optB88-vdW predicts that the (100) surface of AuSnAs (gold tin arsenide) (C2) (d_slab = 10.0 Å) has a surface energy of 0.53 J m-2.
EAM (force field) predicts that Ni (Fm-3m) has a polycrystalline longitudinal sound velocity of 5.739 km s⁻¹, a transverse acoustic velocity v_T in polycrystalline form of 3.089 km s⁻¹ and an elastic-constant Debye temperature T_D of 463.1 K. Experiment gives it a longitudinal speed of sound of 5.6 km/s (approximate), a transverse speed of sound of 3 km/s (isotropic) and a Debye temperature of 375 K (coarse-grained).
LAK predicts that the (010) surface of In3AlN3P (Cm) (d_slab = 3.6 Å) (remark: doubtful: it includes the strain energy of another functional's geometry) has a surface energy of 1.29 J m-2.
vdW-DF-cx gives a (11-20) film of Ca-Cu-Al compound CaCu2Al (approx. thickness 10 Å, Ga instead of the outermost Al) a WF of 3.53 eV.
DFT (PBEsol) gives a neutral Co-on-Zr antisite in Zr4Co7Ge6 (Im-3m) (34-atom cell) a density of electronic states g(E) within roughly 0.4 eV on either side of the Fermi level of 0.599 states/eV per atom, a spin polarization near E_F of -8.17 %, a net magnetic moment of the simulation cell (spin only) of 1.802 μ_B and a highest spin magnetic moment among all atomic sites of 1.381 μ_B.
r2SCAN+rVV10+SOC predicts that a sheet of HfSnPtS6 (hafnium tin platinum sulfide) (P312) (4-layer-thick film) has a calculated bandgap of 1.64 eV.
hybrid DFT (HSE06) predicts that the (11-20) surface of In2Ga2STe3 (R3m) (d_slab = 4.1 Å) has a surface energy of 0.00 J m-2.
DFT (r2SCAN) gives a vanadium-on-tantalum substitution in Ta-Cr-Mn compound Ta2CrMn3 (R-3m) (1 of 8 replaced) (remark: doubtful) a lattice parameter a of 4.955 Å, a unit-cell parameter c of 11.59 Å, a mean dopant-site bond length (CN = 16) of 2.874 Å and a ΔV_atom/V_atom of -1.205 %.
DFT (r2SCAN) predicts that a (100) film of Mg2LaSnGe (magnesium lanthanum tin germanide) (approx. thickness 9 Å, In instead of the outermost Mg) has a WF of 3.63 eV.
DFT (r2SCAN) predicts that the (100) surface of Mg2ZnS2Se (Cmc21) (d_slab = 11.9 Å) has a surface energy of 0.63 J m-2.
DFT (r2SCAN) gives a silver-on-copper substitution (Ag_Cu) in NaTl3Cu4Te2O12 (C2/m) (1 of 8 replaced) (remark: not the ground state) a highest spin magnetic moment among all atomic sites of 0.658 μ_B.
SevenNet-l3i5 (machine-learned potential) gives In6Ga2PtO8 (indium gallium platinum oxide) (Fm-3m) an isotropic shear modulus μ (Hill approximation) of 34.28 GPa, a Young's modulus (Voigt–Reuss–Hill average) of 93.57 GPa, an elastic modulus C11 of 191.5 GPa, an elastic modulus C12 of 77.38 GPa, an elastic modulus C44 of 24.06 GPa and a ν_H of 0.365.